DFT results

formula	symmetry	method	remark	mixing energy relative to VMoO5 and VWO5 in the P4/n structure [meV atom⁻¹]
MoO10V2W	P-4, no. 81	HISS	not the ground state; doubtful: it includes the strain energy of another functional's geometry	0.232